DFT results

Compound & Symmetry & System & Functional & Remark & Result & lab value \\
\hline
Rb2AcOsO6 & Fm-3m, cubic & - & SCAN+rVV10 & - & N(E) within ~0.4 eV of EF 0.496 states/eV per atom & - \\
CdSiP2 & I-42d & Gd substituting for Cd, 1 in 8 & hybrid DFT (HSE06) & - & calculated largest Eg near the Fermi energy 1.729 eV; calculated ε(lowest unoccupied) − ε(highest occupied) 0.000 eV & undoped CdSiP2 (chalcopyrite, I-42d): band gap = 2.2 eV (298 K) \\
Cu4InSn2Bi & Pmm2 & - & DFT (PBEsol) & - & N(E) within ~0.4 eV of EF 0.333 states/eV per atom; shear modulus (VRH average) 36.07 GPa; VRH-averaged elastic modulus E 95.17 GPa; largest normal-mode wavenumber at the simulation cell's Brillouin-zone center 233.6 1/cm; excess enthalpy over a mechanical mixture of Pmm2 Cu4Sn3Bi and Pmm2 Cu4In3Bi -9.510 meV atom⁻¹; νH 0.319 & - \\
Pd2Ga2Al & - & (10-10)-cut slab, ≈11-Å-thick layer with the outermost Ga substituted by Sn, indices in the ordered crystal's lattice basis & HSEsol & - & N(E) within ~0.2 eV of EF 0.340 states/eV per atom & - \\
Zr3GaO & Cmcm, orthorhombic & neutral vacant oxygen site (Va(O)), relative to the pure elements, supercell of 30 atoms & DFT (PBEsol) & - & E_form 6.01 eV & - \\
Si2C (disilicon carbide) & I-4m2, tetragonal & (1 0 0)-oriented surface, 6.5 Å thick film & MS0 & doubtful: the k-mesh, or the interpolation on it, may be too coarse & work function φ 4.58 eV & - \\
α-lithium nitridovanadate & - & neutral vacant vanadium site (Va(V)), relative to the pure elements, supercell of 48 atoms & WC & doubtful: it includes the strain energy of another functional's geometry & E_form 12.22 eV & - \\
Zr3TaSe7Te & Cm & sheet, 2 layers & DFT (LDA) & - & N(E) within ~0.2 eV of EF 0.366 states/eV per atom & - \\
Cu2In2Sb & C2/m, monoclinic & - & DFT (r2SCAN) & - & a-axis length 9.321 Å; length of lattice vector b 3.877 Å; lattice parameter c 6.146 Å & - \\
In2Te & Cmcm & (010) surface, 19.4 Å film & DFT (PBEsol) & - & surface energy per unit area 0.36 J m⁻² & - \\
CoPt3Ni3(11-20) & R3m, rhombohedral & 5.3 Å thick film & DFT (PBEsol) & - & surface energy per unit area 2.39 J m⁻² & - \\
In3GaAl4As8 & Pm & - & MACE-MPA-0 (machine-learned potential) & - & bulk modulus 64 GPa & - \\
CuAg2Sn3Sb3 & R3, rhombohedral & - & r²SCAN+rVV10 & - & N(E) within ~0.4 eV of EF 0.432 states/eV per atom; excess enthalpy over a mechanical mixture of P3m1 CuSnSb and P3m1 AgSnSb 17.97 meV atom⁻¹ & - \\
MgMoN2 & P63/mmc & Er substituting for Mo, 1 in 8 & DFT (PBEsol) & doubtful & net spin magnetic moment per cell 3.441 μB; maximum local spin moment 2.891 μB & - \\
RbCrSnSe4 & Pm & - & hybrid DFT (HSE06) & - & calculated largest Eg near the Fermi energy 0.705 eV; calculated ε(lowest unoccupied) − ε(highest occupied) 0.705 eV; maximum local spin moment 3.169 μB & - \\
Y3PtNi8 & Cm, monoclinic & - & MS1 & - & N(E) within ~0.4 eV of EF 0.882 states/eV per atom & - \\